[r2SCAN+rVV10] unsupported (10-10)-oriented slab of 4 cation layers from the P-3m1 hexagonal polymorph of La2O3, indexed on a 3.9 × 3.9 × 6.1 Å cell, 2×1 cell, with 5 H2O taken up on each face per 48 Å² cell (remark: this method missed its lab check): surface energy γ (mean of both faces, relative to the crystal and free H2O at 0 K) = -1.15 J m⁻²
[r2SCAN+rVV10] m-Hf0.5Zr0.5O2 (101) slab in vacuum (P21/c, 8 cation layers), Hf and Zr in alternate planes, with 3 H2O taken up on each face per 41 Å² cell (remark: this method missed its lab check): surface energy γ (mean of both faces, relative to the crystal and free H2O at 0 K) = 0.08 J m⁻², average adsorption energy E_ads per H2O molecule, referenced to the clean slab (negative if favourable) = -1.654 eV
[PBEsol] Co(20-21) slab (P6_3/mmc), unreconstructed, terrace ending in a close pair of planes, vicinal to (10-11), lowest-energy edge termination in PBEsol, whose least coordinated atom is Co with 8 neighbours (remark: not checked against measurements): surface energy γ = 2.85 J m⁻² [measured: Co (phase not stated): mean surface energy = 2.282 J/m² (high temperature, printed temperature unit doubtful)]
[LDA on r2SCAN+rVV10 geometries] freestanding rutile-type SnO2 (P42/mnm) nanosheet with (101) faces and a thickness of 2 cation layers, bare (remark: not checked against measurements): surface energy γ (mean of both faces) = 1.68 J m⁻², relative energy with respect to the bulk rutile phase (P42/mnm) = 1429.0 meV per cation, magnitude of the vacuum-level offset between the two faces = 0.00 eV
[r2SCAN+rVV10] a free-standing (010) film of 6 cation layers cut from antipolar orthorhombic (Pbca) ZrO2, indexed on a 10.1 × 5.3 × 5.1 Å cell, with 2 HF taken up on each face per 51 Å² cell (remark: not checked against measurements): surface energy γ (mean of both faces, relative to the crystal and free HF at 0 K) = 0.26 J m⁻², energy with respect to the bulk monoclinic (P21/c) phase and isolated HF at 0 K = 89.3 meV per cation, parent bulk phase energy with the monoclinic (P21/c) bulk set to zero = 21.0 meV per cation
[PBEsol on r2SCAN+rVV10 geometries] freestanding 6-cation-layer (001) slab cleaved from bulk C2/m β-Ga2O3, indexed on a 12.2 × 3.0 × 5.8 Å cell, at -2% biaxial strain, bare (remark: not checked against measurements): surface energy γ (mean of both faces, relative to the equally strained crystal) = 1.41 J m⁻², energy relative to the bulk β (C2/m) phase without strain = 288.2 meV per cation
[LDA on r2SCAN+rVV10 geometries] freestanding rutile-type GeO2 (P42/mnm) nanosheet with (110) faces and a thickness of 4 cation layers, 2×1 cell, with 1 × (O added as a peroxide) on each face per 36 Å² cell (remark: not checked against measurements): surface energy γ (mean of both faces, relative to the crystal and free O2 at 0 K) = 1.64 J m⁻², energy relative to bulk rutile (P42/mnm) and isolated O2 at 0 K = 459.4 meV per cation, reaction energy per O added to the bare film as a peroxide from O2 (negative if favourable) = 0.823 eV, magnitude of the vacuum-level offset between the two faces = 0.00 eV
[one-shot HSE06 on r2SCAN+rVV10 orbitals and geometries] antipolar Pbca HfO2 (010) slab in vacuum (6 cation layers), indexed on a 10.0 × 5.2 × 5.0 Å cell, at +3% biaxial strain, bare (remark: not checked against measurements; it may have no barrier to the lower form; only metastable): surface energy γ (mean of both faces, relative to the equally strained crystal) = 1.36 J m⁻², ΔE vs. unstrained bulk m-phase (P21/c) = 507.9 meV per cation
[PBEsol] Pt(243) slab (Fm-3m), unreconstructed, vicinal to (111) (remark: not checked against measurements): surface energy γ = 2.08 J m⁻² [measured: Pt (Fm-3m): mean surface energy = 2.28 J/m² (at the melting point)]
[LDA on r2SCAN+rVV10 geometries] unsupported (100) thin film of fluorite-structured CeO2 (Fm-3m) with 6 cation layers, with 1 × (O replaced by 2 F) on each face per 29 Å² cell (remark: not checked against measurements): surface energy γ (mean of both faces, relative to the crystal and free HF and H2O at 0 K) = 0.35 J m⁻², energy relative to the bulk cubic (fluorite, Fm-3m) phase and free HF and H2O at 0 K = 107.6 meV per cation, ΔE_rxn per O exchanged for 2 F (clean-slab reference, HF consumed, H2O formed, negative if favored) = -2.871 eV, magnitude of the vacuum-level offset between the two faces = 0.01 eV
[one-shot HSE06 on r2SCAN+rVV10 orbitals and geometries] unsupported (0001) nanosheet of 2 cation layers taken from the wurtzite polymorph of AlN (P6_3mc), 2×2 cell, with 3 × (F⁻ added on the positive face and H⁺ added on the negative face) per 33 Å² cell (remark: not checked against measurements): surface energy γ (mean of both faces, relative to the crystal and free HF at 0 K) = -0.07 J m⁻², total energy referenced to the bulk P63mc wurtzite crystal and isolated HF molecules (T = 0 K) = -38.7 meV per cation